compound  case  theory  formation energy from competing phases (GGA-PBE) [meV atom⁻¹]
full-Heusler YPd$_{2}$Bi  compare: mixture  PBE against the same mixture  74